Simulation summary

Crystal & Space group & System & Theory & Remark & Result \\
\hline
4H-silicon carbide & - & complex formed by arsenic substituting for silicon and oxygen substituting for carbon, polytype 4H, total charge Q = +1, local symmetry Cs & r²SCAN & - & average O–Si bond length over 3 bonds to the defect O 1.813 Å; net spin magnetic moment 0 μ_B \\
alpha-quartz germania & P3₁21 & Feᵢ diffusion, path: the lowest for long-range travel along one line, charge +2 & PBEsol & not checked against measurements & migration energy ΔEm 0.20 eV \\
short-circuited Au(111)/Hf₀.₅Zr₀.₅O₂(001)/Au(111) capacitor with a polar Pca2_1 film & - & single-domain ordered-alloy film of 8 cation layers, abrupt interfaces, fcc-Au coherently strained to the film, cubic fluorite as the polarization reference & r2SCAN+rVV10 & this method missed its lab check; an electrode reconstructed; includes any change in the interface's bonding & n-type Schottky barrier for P away from the electrode relative to P toward it -0.13 eV; effective electrode screening length (λ_eff) -0.010 Å \\
Mg/Si co-doped rocksalt Al₀.₇₅Sc₀.₂₅N with 2.08% Mg and 2.08% Si on the cation sites & - & 0 GPa, Al₃₄Sc₁₂SiMgN₄₈ quasirandom supercell, single configuration & r2SCAN+rVV10 & - & volume/cation 18.14 Å^3 \\